{"compound": "L10 TiIr", "method": "optB88-vdW", "E_form [eV per atom]": -0.92}
{"compound": "Ca4AgAuN2", "space_group": "Amm2", "system": "1 + 1 superlattice", "method": "r2SCAN", "mean atomic volume [A^3/atom]": 20.0}